First-principles data

Crystal  System  Theory  Remark  Magnitude of the static lattice energy (vibrations neglected) [kJ/mol]  Sublimation enthalpy at 298 K, estimated as the static lattice energy magnitude minus 2RT [kJ/mol]  E_coh (relative to isolated molecules at the in-crystal geometry) [kJ/mol]  Intramolecular energy change on going from the crystal conformation to the relaxed gas-phase conformation [kJ/mol]
solid Y(C12H24N3)3 (C12H24N3 has SMILES CC(C)N=C([N-]C(C)C)N1CCCCC1)  molecular crystal, space group P-1, 2 formula units per primitive cell, hypothetical packing copied from the Ce analogue  rev-vdW-DF2  this method missed its lab check on differences between like compounds; this functional's sublimation energies depend on the pseudopotentials  183.6  178.7  193.2  -9.6